DFT results

Crystal, Symmetry, System, Method, Remark, ¹⁷⁷Hf Fermi contact hyperfine interaction [MHz], Dipolar ¹⁷⁷Hf hyperfine coupling constant T (A∥ = a_iso + 2T) [MHz]
o-HfO2, Pca21, "La dopant on a Hf site neighboring an Y dopant on a Hf site, charge -1, spin 1/2, about C1 symmetry, nucleus: Hf with 7 O at 2.04 to 2.25 Å, 4.07 Å from the atom with the most spin", DD-PBE0 on HSE06 geometries, this charge is never the stable one; the electron may be partly the host's own; the isotropic part lacks core polarization, 15.3, 4.78